DFT results

r2SCAN+U run on monoclinic AlLiNi₃O₅ (C2/m) finished: net magnetic moment = 0.00 μB per atom